1. a-InGaZnO4 (cooling rate 3 K/ps), O atom (bonded to 3 In; 3.73 Å from the defect) at interstitial H (charge -1; as H on metal; nearest metals In at 1.8 Å, Zn at 1.9 Å, Zn at 2.1 Å, Zn at 2.3 Å and In at 3.2 Å): HSE06 on r2SCAN geometries (remark: such values missed their lab check; a learned potential made the glass; usually not the lowest form at this charge; includes a lasting rearrangement of the glass; the sign means little, as η is near 1) ¹⁷O NMR quadrupolar coupling parameter C_Q 1.77 MHz